Computed values

Within r2SCAN, cadmium thorium sulfide (Cd₂ThS₄) [Cmmm] is found to have a volume of 24.4 Å³/atom.

iron indium fluoride (FeInF₆) [R-3] was studied in HSE06 (remark: not the ground state; without LO-TO splitting), where its highest zone-center phonon equals 638 cm-1.

Within SOGGA, calcium vanadium oxide (Ca₂VO₄) [Fd-3m] is found to have a formation energy of -2.67 eV/atom.

Within HSE03, Li3Ru [P63/mmc] (on the lattice of Mg3Ru) is found to have a theoretical band gap of 0.00 eV.

Within optB88-vdW, thallium barium platinum oxide (Tl₂BaPtO₄) [I-4m2] is found to have a formation energy of -1.27 eV/atom.

Within r2SCAN, barium calcium magnesium telluride (BaCaMgTe₃) [Cmcm] (under biaxial strain of +1.5% in the (100) plane) is found to have a lattice constant a of 4.586 Å, a lattice constant b of 15.56 Å, a lattice constant c of 12.02 Å, a density of 4.526 g/cm³, a mean distance to the nearest neighbour of 2.984 Å and a shortest distance from Ba to its first shell of neighbours of 3.579 Å.

Within PBEsol, intermetallic Ru₇Cu [Fm-3m] is found to have an electron-phonon coupling constant λ of 0.928 and an electrons' mean free path at 300 K of 2.636 nm.

Within r2SCAN, GaGeSb2 [R-3m] is found to have a lowest optical phonon at the zone centre (negative if imaginary) of 82.47 cm⁻¹.

Within r2SCAN, CdSnGeZnO₄ [Pm] (under +1.5% shear between [010] and [001]) is found to have an energy relative to the unstrained cell of 0.210 meV/atom and a shear stress of 0.307 GPa.

Cs₂HgIBr₃ [Immm] was studied in r2SCAN, where its density equals 4.565 g/cm³, its mean distance to the nearest neighbour equals 3.062 Å, its lattice constant a equals 5.766 Å, its lattice constant b equals 5.875 Å, its lattice constant c equals 17.89 Å and its mean distance from the I site to its 2 nearest neighbours equals 2.937 Å.

half-Heusler HfPtGe was studied in r2SCAN, where its electron effective mass equals 1.01 m_e.

SrMn2As2 [P-3m1] was studied in PBEsol (remark: not the ground state), where its volume equals 19.5 Å³/atom.

Within mBEEF, yttrium zinc germanide (Y₄ZnGe₃) [P4/mmm] is found to have a density of states within about 0.2 eV of the Fermi level of 0.689 states/eV per atom.

manganese tantalum gallium carbide (MnTaGaC) [P-3m1] was studied in PBEsol+DMFT, where its largest lasting moment of a d shell in the paramagnet equals 1.898 μB and its largest instantaneous moment of a d shell equals 2.587 μB.

hexagonal Pd2Ge [P-62m] was studied in PBEsol (remark: without LO-TO splitting), where its highest zone-center phonon equals 245 cm-1.

Within LDA (VWN), Zn4AuCu [P4/mmm] is found to have a theoretical band gap of 0.00 eV.

CsSiO₆I [P312] was studied in PBEsol, where its static dielectric constant equals 7.5.

intermetallic Ru₂NiAl₃ [Cmmm] was studied in LDA, where its formation energy equals -0.72 eV/atom.

K₂TeS₂ [Cmc2₁] was studied in PBEsol, where its volume equals 27.9 Å³/atom.

ScGeNO₂ [Imma] was studied in PBEsol, where its electron effective mass equals 0.93 m_e.

Within r²SCAN+D3(BJ), trigonal Se [P3121] (+3.38% shear strain between [0001] and [1-100]) (remark: without LO-TO splitting) is found to have a highest zone-center phonon of 234 cm-1. In experiments on unstrained Se (trigonal, P3121), the highest zone-centre phonon is 237 cm⁻¹ (A1 mode, Raman scattering).

Within PBEsol, calcium palladium arsenide (CaPdAs) [P-6m2] is found to have a resistivity times mean free path, ρλ (in the basal plane) of 12.01 10⁻¹⁶ Ω m² and a resistivity times mean free path, ρλ (along c) of 17.31 10⁻¹⁶ Ω m².

magnesium zinc oxide (Mg₃Zn₂O₅) [R-3m] was studied in PBEsol, where its lowest optical phonon at the zone centre (negative if imaginary) equals 91.58 cm⁻¹, its mean electronic relative permittivity equals 3.841, its mean lattice thermal conductivity at 300 K equals 9.493 W/(m K), its lattice thermal conductivity across the c axis at 300 K equals 11.11 W/(m K), its lattice thermal conductivity along the c axis at 300 K equals 6.269 W/(m K) and its mean lattice thermal conductivity at 300 K with a single isotope of each element equals 9.741 W/(m K).

Within PET-MAD-S 1.6 (machine-learned potential), hafnium platinum silicide (HfPtSi) [F-43m] is found to have a bulk modulus of 174 GPa.